First-principles data

ClV⁺ center in 3C-SiC with 6.48% ¹³C and 0.5% ²⁹Si under (0, 0, +1)% strain by r²SCAN hyperfine tensors → nuclear memories per centre 0.906